According to rev-vdW-DF2, Mo in place of one N atom 4.8 Å below the N-terminated ε-TaN(10-11) surface (Mo relaxes off the site) (remark: metastable, as a structure with a displaced host atom lies over 1 eV lower) has a perpendicular height of molybdenum measured from the outermost atoms of the clean surface of -4.32 Å, an off-centre displacement of the molybdenum atom of 0.95 Å, a minimum Mo–Ta interatomic distance of 2.25 Å, a minimum Mo–N interatomic distance of 2.30 Å, a net charge on molybdenum (Bader partitioning) of -0.40 e and a greatest distance moved by a host atom of 0.67 Å.